{"formula": "BaSe3", "sg": "Cmcm", "xc": "PBEsol", "bulk modulus B [GPa]": 21}